Within DFT-r2SCAN, GdIr2Si2 [I4/mmm] is found to have a cell volume per atom of 16.6 Å^3/atom. Ni4TiGeRe4Te2O28 [P312] was studied in DFT-r2SCAN, where its modulus of rigidity (G) equals 35 GPa and its Young's modulus E equals 85 GPa.